Calculated properties

1. Immm V3B4(110) on I41/amd ScVO4(100): r2SCAN+rVV10 (remark: this method failed a lab check: work of separation) interface separation energy 1.32 J m⁻²
2. I4/mcm pentatungsten trisilicide (100)/Im-3m molybdenum(100) stack: r2SCAN+rVV10 interface separation energy 3.87 J m⁻², shortest nearest-neighbor distance across the interface 2.44 Å, Φ(W5Si3) − Φ(Mo) 0.44 eV